Simulation summary

At the r²SCAN level, orthorhombic TiVCr$_{2}$N$_{4}$ (Pmmm, #47) (P = 6 GPa) shows a longest distance from N to its first shell of neighbours of 2.094 Å and a change in volume of -2.164 %.

According to GGA-PBEsol, tetragonal MnPtRh$_{2}$ (P4/mmm, #123) (P = 2.5 GPa) has a volume of 13.4 Å³ per atom.